formula	symmetry	system	method	remark	surface energy σ [J/m2]	experiment
TiCuAl2	Imm2, no. 44	(100) face, 5.5 Å thick	PET-OMat-S (machine-learned potential)	-	1.31	-
anhydrite (CaSO4)	Cmcm, no. 63	(100) face, 10.5 Å thick	PET-OMAD-S (machine-learned potential)	-	0.28	-
bcc Fe	-	(111) face, 8.9 Å thick	PET-OMat-S (machine-learned potential)	-	2.77	Fe (δ, Im-3m): mean surface energy 1.91 J/m² (at melting point, in argon, zero creep)
Si2C3	C2/m, no. 12	(001) face, 4.2 Å thick	LDA	doubtful: it includes the strain energy of another functional's geometry	2.53	-
AgCuSn	I4/mmm, no. 139	(001) face, 12.8 Å thick	PBEsol	doubtful: it includes the strain energy of another functional's geometry	0.71	-
monoclinic Cr3Te4	-	(110) face, 3.7 Å thick	PBE	doubtful: it includes the strain energy of another functional's geometry	0.36	-
TiMoN2	P-3m1, no. 164	(10-10) face, 9.8 Å thick	PET-OMat-S (machine-learned potential)	-	1.51	-
ordered Ta0.5Nb0.5C	P4/mmm, no. 123	(110) face, 4.4 Å thick	PBEsol	-	1.95	-
L12 Fe3Pt	Pm-3m	(111) surface, 6.5 Å film	PBE	-	1.92	-
alpha-quartz SiO2	P3121	(0001) surface, 9.2 Å film	PBE	-	2.22	SiO2 (quartz, P3121): mean surface energy 0.78 J/m² (powder)
Au3AgIn	P3m1	(11-20) surface, 9.2 Å film	LDA	doubtful: it includes the strain energy of another functional's geometry	1.14	-
VMnC	I-4m2, no. 119	(100) face, 7.9 Å thick	PBEsol	doubtful	2.28	-
ordered Ga0.5Al0.5As	Pmc21, no. 26	(010) face, 6.9 Å thick	PBEsol+D3(BJ)	doubtful: it includes the strain energy of another functional's geometry	0.95	-
rutile WO2	P42/mnm	(100) surface, 12.5 Å film	PW91	doubtful: it includes the strain energy of another functional's geometry	1.52	-
palladosilicide (Pd2Si)	-	(10-10) face, 16.7 Å thick	PET-OMat-S (machine-learned potential)	-	1.36	-
löllingite (FeAs2)	-	(010) face, 8.8 Å thick	PET-OMat-S+D3(BJ) (machine-learned potential)	-	1.74	-